Computed values

C₄H₁₁ClSi (space group Pna2₁)
functional: r²SCAN+rVV10
hole mass along the a-axis: 7.6 m_0
m*_h,∥c: 13 m_0
b-axis hole effective mass: 20 m_0

Sr3Sc2IrO9 (space group P-3m1)
functional: r2SCAN
effective hole mass parallel to the ab plane: 2.5 m_0
m*_h,∥c: 5.4 m_0

BaWF6 (space group C2/m)
functional: r²SCAN+U
effective mass of holes at 3° to the c-axis: 7.5 m_0
b-axis hole effective mass: 13 m_0
hole effective mass at 3° from the normal to the bc plane: 19 m_0

sodium yttrium neptunium oxide (Na₂YNpO₆) (space group P2₁/c)
functional: r2SCAN
effective mass of holes at 15° to the c-axis: 2.4 m_0
hole effective mass at 15° from the normal to the bc plane: 6.1 m_0
b-axis hole effective mass: 6.3 m_0

C₁₃H₁₃ClN₄O (space group P1̄)
functional: r²SCAN+rVV10
hole effective mass m_h* at 2° from [100]: 3.3 m_0
hole mass along an axis tilted 9° from [011̄]: 17 m_0

thallium manganese tin chloride (Tl₂MnSnCl₆) (space group R3̄)
functional: r²SCAN+U+rVV10
effective hole mass parallel to the ab plane: 1.5 m_0
m*_h,∥c: 1.6 m_0

MnTi₃Sb₂(PO₄)₆ (space group P1)
functional: r²SCAN+U
hole mass along an axis tilted 8° from [011]: 19 m_0
hole effective mass at 5° from the normal to the bc plane: 44 m_0

CaPd(PO₄)₂ (space group P3̄)
functional: r2SCAN
effective hole mass parallel to the ab plane: 2.7 m_0
m*_h,∥c: 3.8 m_0

MnCr2WO8 (space group Cmmm)
functional: r²SCAN+U
hole mass along the a-axis: 2.9 m_0
m*_h,∥c: 5.1 m_0
b-axis hole effective mass: 6.5 m_0

strontium magnesium sulfide (Sr₂MgS₃) (space group P3̄m1)
functional: r2SCAN
effective hole mass parallel to the ab plane: 1.2 m_0
m*_h,∥c: 0.46 m_0

potassium cobalt titanium selenide (KCoTiSe₃) (space group P2₁/m)
functional: r2SCAN
m*_h (∥ [101]): 1.3 m_0
b-axis hole effective mass: 1.7 m_0

Ra2HfS4 (space group I4/mmm)
functional: r²SCAN+rVV10
effective hole mass parallel to the ab plane: 2.6 m_0
m*_h,∥c: 0.69 m_0

strontium iridium fluoride (SrIrF₆) (space group R3̄)
functional: r2SCAN
effective hole mass parallel to the ab plane: 15 m_0
m*_h,∥c: 13 m_0

C₅H₄N₂O₅Sr (space group P2₁/c)
functional: r²SCAN+rVV10
hole effective mass perpendicular to the ab plane: 4.6 m_0
b-axis hole effective mass: 17 m_0
hole mass along the a-axis: 22 m_0

Cu₃Ga₃Te₄Se₂ (space group C2)
functional: r²SCAN+rVV10
effective hole mass along a direction tilted 32° from the normal to the a–b plane: 0.40 m_0
b-axis hole effective mass: 0.54 m_0
hole mass along an axis tilted 23° from [101̄]: 0.72 m_0

Lu2Ta2O7Cl2 (space group C2/m)
functional: r2SCAN
effective mass of holes at 6° to the c-axis: 2.1 m_0
b-axis hole effective mass: 2.5 m_0
hole effective mass at 6° from the normal to the bc plane: 17 m_0